Crystal & Space group & Case & Method & Remark & Result & experiment \\
\hline
Sn6GeSi5 & Pm & - & optB88-vdW & - & density of states within about 0.4 eV of the Fermi level 0.066 states/eV per atom & - \\
TaNi2P2 & P-3m1 & (10-11) surface, 13.8 Å film & optB86b-vdW & doubtful: it includes the strain energy of another functional's geometry & surface energy 1.32 J/m² & - \\
IrCu & C2/m & (100) surface, 10.7 Å film & HSE03 & - & density of states within about 0.2 eV of the Fermi level 0.924 states/eV per atom & - \\
Al & I4/mmm & (110) face, thickness t = 16.0 Å & optB86b-vdW & doubtful: it includes the strain energy of another functional's geometry & surface energy 1.09 J/m² & Al (Fm-3m): mean surface energy = 1.14 J/m² (at 23-32% of melting temperature, possibly oxidized surface, void annealing) \\